{"formula": "hydroxyl-terminated beta-Ga₂O₃ (010) surface carrying 5.8 OH/nm² at terminal sites and 5.8 OH/nm² at bridging sites", "case": "reacted atomic O (turned into HO2 (with OH from the slab, on Ga)), coverage = 0.73/nm2", "xc": "r²SCAN on r²SCAN+rVV10 geometries", "remark": "other products may be lower", "vacuum level with the adsorbate relative to that of the adsorbate-free surface [eV]": 0.00}
{"formula": "amorphous Si₃N₄ slab with 4.3 F/nm² and 4.3 NH/nm² on its surface", "case": "intact adsorbed AlMe3, coverage = 0.86/nm2", "xc": "r²SCAN on r²SCAN+rVV10 geometries", "remark": "one small patch, and a learned potential made the glass; the surface is metastable, as it has a lower form", "vacuum level with the adsorbate relative to that of the adsorbate-free surface [eV]": 0.95}
{"formula": "bare (001) surface of monoclinic HfO₂", "case": "reacted NF3 (split into N (on O) and 3 × F (on Hf)), coverage = 0.95/nm2", "xc": "r²SCAN on r²SCAN+rVV10 geometries", "remark": "the surface is metastable, as it has a lower form; other products may be lower", "vacuum level with the adsorbate relative to that of the adsorbate-free surface [eV]": 0.54}
{"formula": "bare (1̄11) surface of monoclinic ZrO₂", "case": "reacted SiMe2Cl2 (split into C2H6ClSi (on O and Zr) and Cl (on Zr)), coverage = 0.75/nm2", "xc": "r²SCAN on r²SCAN+rVV10 geometries", "remark": "other products may be lower", "vacuum level with the adsorbate relative to that of the adsorbate-free surface [eV]": -0.20}